Calculated properties

Formula  Space group  Case  Functional  Remark  Result
monoclinic carborundum  C2/m  [100] axis strained uniaxially by -3.6%  GFN1-xTB (tight binding)  -  elastic strain energy 16.74 meV atom⁻¹; uniaxial normal stress (compression negative) -12.89 GPa
Ga2AlPAs2  P3m1  +1.5% biaxial strain in the (0001) plane  PET-OMat-S (machine-learned potential)  -  elastic strain energy 4.926 meV atom⁻¹; mean in-plane stress σ_∥ (positive = tensile) 2.237 GPa
rhombohedral magnesium mercury telluride (MgHg6Te7)  R3m  [0001] axis strained uniaxially by +1.6%  PET-MAD-S 1.6+D3(BJ) (machine-learned potential)  -  elastic strain energy 1.441 meV atom⁻¹; uniaxial normal stress (compression negative) 0.809 GPa
chalcostibite CuSbS2  Pnma  +1.2% biaxial strain in the (100) plane  GGA-PBEsol  -  elastic strain energy 2.350 meV atom⁻¹; mean in-plane stress σ_∥ (positive = tensile) 1.531 GPa
tetragonal tin silicide (SnSi2)  I41/amd  ε_biax = +1.6% in the (110) plane  GGA-PBEsol  -  elastic strain energy 4.274 meV atom⁻¹; mean in-plane stress σ_∥ (positive = tensile) 1.825 GPa
trigonal In3NAs2  P3m1  ε_biax = +2% in the (10-10) plane  PET-MAD-S 1.6 (machine-learned potential)  -  elastic strain energy 7.269 meV atom⁻¹; mean in-plane stress σ_∥ (positive = tensile) 2.358 GPa
indium mononitride  -  +3.6% [1-100]/[11-20] shear strain  GFN1-xTB (tight binding)  -  elastic strain energy 2.169 meV atom⁻¹; shear stress 1.111 GPa
wurtzite cadmium monosulfide  -  [0001] axis strained uniaxially by +2%  Stillinger-Weber (force field)  -  elastic strain energy 3.391 meV atom⁻¹; uniaxial normal stress (compression negative) 2.190 GPa
orthorhombic ordered Ga0.8Al0.2P0.8Sb0.2  Imm2  ε_biax = -2% in the (001) plane  GGA-PBEsol  -  elastic strain energy 7.006 meV atom⁻¹; mean in-plane stress σ_∥ (positive = tensile) -2.656 GPa
trigonal AcF2I  P-3m1  [1-100] axis strained uniaxially by -2.4%  r²SCAN+rVV10  -  elastic strain energy 4.127 meV atom⁻¹; uniaxial normal stress (compression negative) -2.341 GPa
trigonal SnGeSi  P3m1  ε_biax = +2% in the (0001) plane  HSE  -  elastic strain energy 9.403 meV atom⁻¹; mean in-plane stress σ_∥ (positive = tensile) 2.812 GPa
TaPd2Ni  P4/mmm  -1.2% biaxial strain in the (001) plane  PET-OMat-S (machine-learned potential)  -  elastic strain energy 2.718 meV atom⁻¹; mean in-plane stress σ_∥ (positive = tensile) -2.779 GPa
B20 MnSi  P213  +0.75% biaxial strain in the (001) plane  PET-OMat-S (machine-learned potential)  -  elastic strain energy 1.403 meV atom⁻¹; mean in-plane stress σ_∥ (positive = tensile) 2.589 GPa
4H-germanium  -  -2.4% [11-20] uniaxial strain, lateral dimensions fixed  r²SCAN+D3(BJ)  -  elastic strain energy 6.828 meV atom⁻¹; uniaxial normal stress (compression negative) -4.097 GPa
α-silver aluminium oxide  -  under biaxial strain of +2.4% in the (10-10) plane, other dimensions fixed  GGA-PBEsol  -  elastic strain energy 17.15 meV atom⁻¹; mean in-plane stress σ_∥ (positive = tensile) 9.783 GPa
NiAs-type SnCu  P63/mmc  ε_biax = +2% in the (0001) plane  HSE  doubtful  elastic strain energy 8.390 meV atom⁻¹
tetragonal silver gallium disulfide  -  ε_biax = -1.5% in the (001) plane  MS0  -  elastic strain energy 2.091 meV atom⁻¹; mean in-plane stress σ_∥ (positive = tensile) -0.916 GPa
trigonal GeSi10C  P3m1  ε_biax = -1% in the (0001) plane  DFT-LDA  -  elastic strain energy 2.607 meV atom⁻¹; mean in-plane stress σ_∥ (positive = tensile) -2.338 GPa
monoclinic RbTlPdF3Br  Pm  ε_biax = -2% in the (001) plane  vdW-DF  -  elastic strain energy 2.579 meV atom⁻¹; mean in-plane stress σ_∥ (positive = tensile) -0.856 GPa
alpha-elemental tin  Fd-3m  ε_biax = -1% in the (110) plane  GFN1-xTB (tight binding)  -  elastic strain energy 2.082 meV atom⁻¹; mean in-plane stress σ_∥ (positive = tensile) -0.943 GPa
monoclinic indium(II) selenide  C2/m  -4.5% [001] uniaxial strain, lateral dimensions fixed  rVV10  doubtful: it relaxed to a cell whose proportions differ from the given one's by over 8%  elastic strain energy 5.506 meV atom⁻¹; uniaxial normal stress (compression negative) -1.474 GPa
orthorhombic ordered Ga0.75Al0.25P0.25As0.75  Pmm2  ε_biax = +1% in the (001) plane  r²SCAN+D4  -  elastic strain energy 1.754 meV atom⁻¹; mean in-plane stress σ_∥ (positive = tensile) 1.266 GPa
trigonal GeSi2  P3m1  [0001] axis strained uniaxially by +1.2%  WC  -  elastic strain energy 1.538 meV atom⁻¹; uniaxial normal stress (compression negative) 1.973 GPa
cubic intermetallic ScPdNi4  F-43m  [110] axis strained uniaxially by +3%  SevenNet-0 (machine-learned potential)  -  elastic strain energy 4.664 meV atom⁻¹; uniaxial normal stress (compression negative) 3.823 GPa
rhombohedral copper aluminium ditelluride  R3m  [1-100] axis strained uniaxially by +4.5%  PET-OMAD-S (machine-learned potential)  -  elastic strain energy 9.675 meV atom⁻¹; uniaxial normal stress (compression negative) 2.621 GPa
triclinic AgCuCdSnSeS3  P1  ε_biax = +1.5% in the (010) plane  PET-MAD-S 1.6 (machine-learned potential)  -  elastic strain energy 2.008 meV atom⁻¹; mean in-plane stress σ_∥ (positive = tensile) 0.942 GPa
α-silver gallate  R-3m  [11-20] axis strained uniaxially by -1%  r²SCAN  -  elastic strain energy 0.837 meV atom⁻¹; uniaxial normal stress (compression negative) -2.264 GPa
rock-salt hafnium(III) nitride  Fm-3m  +3.6% [001]/[110] shear strain  PET-OMAD-S (machine-learned potential)  -  elastic strain energy 5.456 meV atom⁻¹; shear stress 4.083 GPa
kesterite-type copper zinc tin sulphide  -  ε_biax = +1.2% in the (001) plane  BEEF-vdW  -  elastic strain energy 1.276 meV atom⁻¹; mean in-plane stress σ_∥ (positive = tensile) 0.871 GPa
monoclinic ordered Na1.5Li0.5SrO2  Cm  under biaxial strain of +2% in the (100) plane, other dimensions fixed  GGA-PBEsol  -  elastic strain energy 5.700 meV atom⁻¹; mean in-plane stress σ_∥ (positive = tensile) 3.019 GPa
trigonal elemental sulfur  P3221  [0001] axis strained uniaxially by +1.5%  PET-OMat-S+D3(BJ) (machine-learned potential)  -  elastic strain energy 2.079 meV atom⁻¹; uniaxial normal stress (compression negative) 1.877 GPa
alpha-gallium sesquioxide  -  ε_biax = +1% in the (10-10) plane  GFN1-xTB (tight binding)  -  elastic strain energy 1.009 meV atom⁻¹; mean in-plane stress σ_∥ (positive = tensile) 1.369 GPa